Calculated properties

Task: estimate the transition-state theory on optB88-vdW//r²SCAN+rVV10 (no better than guessing on published processes) result for the initial uptake of HfCl4 after the inhibitor thiophene (100 Pa; a full layer wherever it stays) on clean W(110) vs. a-Si3N4, σ(NH2) = 4.3 nm⁻², σ(NH) = 4.3 nm⁻² (p_precursor = 10 Pa) (remark: r2SCAN+rVV10 missed its lab check on sticking probabilities; first steps on ideal surfaces, not a film's selectivity; one patch of a glass that a learned potential made; the limits are for a further step that takes 1 s or no time; the slab has a lower form; this approach missed its lab check on selectivity; uptake on Si3N4 may be too high; uptake on W(110) is rough).
Answer: lower bound on log10 of the ratio of uptake rates, W(110) to Si3N4, at 150 °C -13.2, lower bound on log10 of the ratio of uptake rates, W(110) to Si3N4, at 250 °C -14.1, lower bound on log10 of the ratio of uptake rates, W(110) to Si3N4, at 350 °C -14.7, upper end of the range of log10(rate on W(110) / rate on Si3N4) for uptake at 150 °C -0.4, upper end of the range of log10(rate on W(110) / rate on Si3N4) for uptake at 250 °C -1.1 and upper end of the range of log10(rate on W(110) / rate on Si3N4) for uptake at 350 °C -1.6